Compound & Space group & Method & Result \\
\hline
Ca2PdCu4Ge3 & No. 115 & DFT (r2SCAN) & electrons per atom (filled shells, Pd 4d) 9.5; band centre from the Fermi level (filled shells, Pd 4d) -2.99 eV; electrons per atom (filled shells, Cu 3d) 9.7; band centre from the Fermi level (filled shells, Cu 3d) -3.28 eV; electrons per atom (filled shells, Ge 4s) 1.6; band centre from the Fermi level (filled shells, Ge 4s) -8.71 eV \\
C10H13ClN2O4S & No. 12 & r2SCAN+rVV10 & electrons per atom (filled shells, N 2p) 3.7; band centre from the valence band top (filled shells, N 2p) -4.79 eV; electrons per atom (filled shells, S 3p) 1.5; band centre from the valence band top (filled shells, S 3p) -7.81 eV; electrons per atom (filled shells, Cl 3p) 5.1; band centre from the valence band top (filled shells, Cl 3p) -3.27 eV \\
Y3Sb2As & No. 164 & r2SCAN+rVV10 & reflectance (450 nm) 38 %; reflectance (550 nm) 39 %; reflectance (633 nm) 39 %; reflectance (650 nm) 38 % \\
FePdSb6 & No. 12 & DFT (r2SCAN) & states at Fermi level with spin-orbit coupling 0.003 per eV per atom \\
RbCrSnSe4 & No. 6 & r2SCAN+rVV10 & gap slope with pressure -24.4 meV/GPa; calculated gap slope with log volume 0.74 eV; calculated least direct gap slope with log volume -0.63 eV; log moment slope with log volume 0.25; hydrostatic bulk modulus 30.3 GPa \\
Y2Ag3MgSe6 & No. 12 & DFT (r2SCAN) & formation energy -1.14 eV per atom \\
C2H6ONCl & No. 11 & r2SCAN+rVV10 & elastic constant (C11) 43.6 GPa; elastic constant (C12) 3.9 GPa; elastic constant (C13) 25.3 GPa; elastic constant (C22) 22.0 GPa; elastic constant (C23) 7.0 GPa; elastic constant (C33) 51.2 GPa \\
CdGaAlS4 & I-4 & DFT (r2SCAN) & distance to the next valence band 0.00 eV \\
La4B6O15 & No. 15 & DFT (r2SCAN) & mean Bader charge (La) 2.24 e; mean Bader charge (B) 2.43 e; mean Bader charge (O) -1.57 e \\
Hf5Ge4 & No. 193 & DFT (r2SCAN) & plasma frequency 3.30 eV; rms Fermi velocity 4.63 ×10⁵ m/s; resistivity times mean free path 22.0 ×10⁻¹⁶ Ω m²; lowest plasma frequency 2.63 eV; highest plasma frequency 4.35 eV; resistivity times mean free path along best axis 14.1 ×10⁻¹⁶ Ω m² \\
elpasolite K2NaYF6 & - & r2SCAN shifted to the HSE06 gap & refractive index at long wavelengths 1.40; electronic permittivity 1.97; refractive index at 589 nm 1.41; Abbe number 96; onset of direct absorption at 1 per μm 8.75 eV; calculated onset above band gap 0.17 eV \\
Ca2HgAsP & No. 36 & hybrid DFT (HSE06) & calculated least direct gap 1.12 eV; calculated band gap with spin-orbit coupling 1.11 eV; calculated least direct gap with spin-orbit coupling 1.11 eV \\